Within r²SCAN+U, monoclinic CuNiO₂ (copper nickel oxide) in No. 12 is found to have a largest local moment of 1.65 Bohr magnetons, a magnetization of 0.00 T and an energetic preference for ferromagnetism over the lowest-lying alternative ordering of -47 meV per magnetic atom.